1. Na2TlPSe4 (No. 121), under an applied pressure of 2 GPa: HSE06 hybrid DFT computed E_gap 2.7 eV
2. Ba2CaAl (No. 123): GGA-PBEsol atomic volume 41 A^3/atom
3. RbHgBiF6 (No. 149): GGA-PBEsol elastic stiffness coefficient c33 16.75 GPa, elastic stiffness coefficient c44 9.24 GPa, Poisson's ratio ν_H in the Hill approximation 0.338, polycrystalline P-wave velocity 2.457 km/s, polycrystalline transverse sound velocity 1.215 km/s, θ_D^el 146.8 K
4. Y3Pt2CuAl3 (No. 189): r2SCAN meta-GGA D_calc 7.612 g/cc, mean nearest-neighbor separation 2.747 Å, lattice parameter along the a axis 7.187 Å, c-axis length 3.909 Å, mean bond length between the Pt site and its 9 nearest neighbours 2.881 Å
5. Al3CuNi2 (Imma): r2SCAN meta-GGA density of states within about 0.4 eV of the Fermi energy 0.374 states/eV per atom, VRH shear modulus G 74.98 GPa, VRH Young's modulus 190.0 GPa, highest zone-center phonon frequency of the computed cell 389.2 cm-1, enthalpy of mixing ΔH_mix from the P6/mmm end members AlCu and AlNi -9.198 meV/atom, Poisson's ratio ν_H in the Hill approximation 0.267
6. CdSiO3 (R-3): GGA-PBEsol lowest zone-center optical phonon frequency (negative if imaginary) 119.1 cm-1, lattice thermal conductivity at 300 K, averaged over x, y and z 9.357 W/(m K), basal-plane (⊥ c) lattice thermal conductivity at T = 300 K 10.21 W/(m K), lattice thermal conductivity κ_L along c at 300 K 7.659 W/(m K), isotopically pure lattice thermal conductivity κ_pure at 300 K, averaged over x, y and z 9.501 W/(m K)
7. PdCu2 (No. 12), +2.4% [100] uniaxial strain, lateral dimensions fixed: MEAM (force field) (remark: without LO-TO splitting) highest optical phonon frequency at Γ 196 cm-1
8. Hf4N (No. 221), uniaxial strain ∥ [001]: -1.5%: PET-OMat-S (machine-learned potential) (remark: without LO-TO splitting) highest optical phonon frequency at Γ 512 cm-1
9. CdHg4Se4Te (No. 119): MACE-MPA-0 (machine-learned potential) lowest zone-center optical phonon frequency (negative if imaginary) 20.57 cm-1
10. TaNi6In (P4/mmm): MACE-MPA-0 (machine-learned potential) bulk modulus B 179 GPa
11. Cd3Hg2Zn2Se7 (No. 160): GGA-PBEsol computed E_gap 0.0 eV
12. AgAuI2 (No. 194), at the lattice parameters of KAuI2: rMGGAC computed direct band gap 2.360 eV